Computed values

With r2SCAN, we obtain for orthorhombic Ge$_2$LaNi$_3$ [Imma] a bulk modulus of 130 GPa.

With r2SCAN, we obtain for monoclinic Bi$_2$O$_2$S$_3$Sr$_2$ [C2/m] a bulk modulus of 49 GPa.

With r2SCAN, we obtain for rhombohedral Fe$_2$Ni$_{15}$Y$_2$ [R$\bar{3}$m] a bulk modulus of 170 GPa.

Calculations on tetragonal Cu$_2$O$_5$S$_2$Sc$_2$Sr$_3$ [I4/mmm] with r2SCAN yield a bulk modulus of 102 GPa.

With r2SCAN+rVV10, we obtain for SnH3CPO3 [P21/c] a bulk modulus of 18 GPa.

With r2SCAN, we obtain for orthorhombic FeGe$_2$Ti [Pbam] a bulk modulus of 134 GPa.

With PBEsol, we obtain for hexagonal Bi$_2$In$_2$Sr [P6$_3$/mmc] a bulk modulus of 34 GPa.

Calculations on monoclinic As$_4$Ni$_3$O$_{16}$Zn$_3$ [P2$_1$/c] with r2SCAN+U yield a bulk modulus of 76 GPa.

Calculations on tetragonal Co$_4$FeNi$_8$ [I4/m] with r2SCAN yield a bulk modulus of 218 GPa.

With r2SCAN, we obtain for monoclinic AuBi$_3$Ni [P2$_1$/m] a bulk modulus of 52 GPa.

Calculations on orthorhombic S$_2$Sc$_4$Se [Cmcm] with r2SCAN yield a bulk modulus of 94 GPa.

Calculations on tetragonal P$_2$Ru$_4$Zn [P4/mmm] with r2SCAN yield a bulk modulus of 253 GPa.

With r2SCAN, we obtain for CaPtGa [Pnma] a bulk modulus of 92 GPa.

Calculations on orthorhombic NiRhSr$_2$ [Amm2] with r2SCAN yield a bulk modulus of 44 GPa.

Calculations on rhombohedral Br$_8$Ca$_3$In$_2$ [R$\bar{3}$m] with r2SCAN+rVV10 yield a bulk modulus of 16 GPa.

With r2SCAN, we obtain for PdCu3Ga8 [Pm-3m] a bulk modulus of 96 GPa.

Calculations on Ni5GaAs2 [Immm] with r2SCAN yield a bulk modulus of 171 GPa.

Calculations on tetragonal BiTe$_2$Th$_3$ [P4/mmm] with r2SCAN+rVV10 yield a bulk modulus of 88 GPa.

Calculations on KWN2 [I-42d] with r2SCAN yield a bulk modulus of 55 GPa.

With PBEsol, we obtain for tetragonal Ni$_8$V [I4/mmm] a bulk modulus of 237 GPa.

With r2SCAN, we obtain for orthorhombic Ni$_3$Ru$_3$Ta$_2$ [Pmmm] a bulk modulus of 267 GPa.

With r2SCAN+rVV10, we obtain for hexagonal cesium magnesium iodide (CsMgI$_3$) [P6$_3$/mmc] a bulk modulus of 15 GPa.

With r2SCAN, we obtain for A15 Mo$_3$Sn [Pm$\bar{3}$n] a bulk modulus of 230 GPa.

Calculations on cubic AsMn$_3$Ni$_{12}$ [Im$\bar{3}$m] with r2SCAN yield a bulk modulus of 187 GPa.